Calculated properties

TiGdNaO4 (space group P4/nmm) was studied in r2SCAN+SOC, where its MAE per unit volume equals -0.61 MJ/m³ and its magneto-crystalline anisotropy energy E_MCA equals -0.34 meV per magnetic atom.